Computed values

Cu16Al16Si4O41 [Cm] was studied in r2SCAN+U+rVV10, where its formation energy equals -2.43 eV per atom.
Within r2SCAN+rVV10, Sc$_{2}$W$_{5}$O$_{2}$ [I4/mmm] is found to have a formation energy of -1.33 eV per atom.
Within r2SCAN+rVV10, V$_{2}$W$_{2}$O$_{11}$ [C2/m] is found to have a formation energy of -2.39 eV per atom.
ThCoAsN [P4/nmm] was studied in r2SCAN, where its formation energy equals -1.23 eV per atom.
Within r2SCAN, RhZn [Pm-3m] is found to have a formation energy of -0.44 eV per atom.
Within HSEsol, ordered In$_{0.5}$Al$_{0.5}$P [Pna2$_{1}$] is found to have a formation energy of -0.51 eV per atom.
Within r2SCAN+U, Ba$_{4}$Mn$_{3}$Ga(P$_{2}$O$_{7}$)$_{4}$ [P1] is found to have a formation energy of -2.74 eV per atom.
Within r2SCAN+rVV10, K$_{2}$Y$_{5}$Bi$_{4}$Se$_{2}$ [R-3m] is found to have a formation energy of -1.31 eV per atom.
FePd$_{3}$Pb [I4/mmm] was studied in r2SCAN, where its formation energy equals -0.20 eV per atom.
MnTiN$_{2}$ [P4/mmm] was studied in r2SCAN, where its formation energy equals -1.26 eV per atom.
Cu2ZnSiTeSe3 [Cm] was studied in r2SCAN, where its formation energy equals -0.41 eV per atom.
Within r2SCAN, KTa(BO$_{3}$)$_{2}$ [R-3] is found to have a formation energy of -2.77 eV per atom.
Within r2SCAN, ZrIr [Cmcm] is found to have a formation energy of -0.97 eV per atom.
RbBaSbO$_{4}$ [Pnma] was studied in r2SCAN, where its formation energy equals -2.10 eV per atom.
Within r2SCAN, Sc$_{5}$Ti$_{4}$N$_{7}$ [R-3m] is found to have a formation energy of -1.87 eV per atom.
Within r2SCAN, Sc$_{6}$HfNb$_{5}$O$_{24}$ [P-1] is found to have a formation energy of -3.34 eV per atom.
Within BEEF-vdW, Pt3AgSn4 [P63/mmc] is found to have a formation energy of -0.36 eV per atom.
Within HSE06+D3, CsCuWS4 [I-4] is found to have a formation energy of -0.79 eV per atom.
LiBaPdAlS$_{4}$ [I-4] was studied in HSE06, where its formation energy equals -1.37 eV per atom.
SmCo2In [Pmma] was studied in r2SCAN, where its formation energy equals -0.27 eV per atom.
Ti$_{3}$Au$_{2}$C$_{2}$ [P6$_{3}$mc] was studied in r2SCAN, where its formation energy equals -0.76 eV per atom.
Within r2SCAN, TlScHfSe4 [Pnma] is found to have a formation energy of -1.48 eV per atom.
Within HSEsol, YbCu15ZnGa15Te32 [P1] is found to have a formation energy of -0.43 eV per atom.
Within r2SCAN, YSi2 [P6/mmm] is found to have a formation energy of -0.55 eV per atom.
europium(II) metaborate [C2/c] was studied in r2SCAN, where its formation energy equals -2.87 eV per atom.
Within r2SCAN, Ca3N4 [P-1] is found to have a formation energy of -0.77 eV per atom.
Within r2SCAN, SrCuMgGaS$_{4}$ [P3$_{1}$] is found to have a formation energy of -1.33 eV per atom.
Ti$_{2}$BC [C2/m] was studied in LDA, where its formation energy equals -0.94 eV per atom.
AcAgO$_{3}$ [Pnma] was studied in r2SCAN, where its formation energy equals -1.93 eV per atom.
Pt2TlIn [Pmmn] was studied in r2SCAN, where its formation energy equals -0.41 eV per atom.
CaGd3Tb4N8 [R-3m] was studied in r2SCAN, where its formation energy equals -1.71 eV per atom.
rutile-type chromium dioxide was studied in PBEsol, where its formation energy equals -1.97 eV per atom. In the lab, it shows a formation enthalpy of -582 kJ/mol (298 K).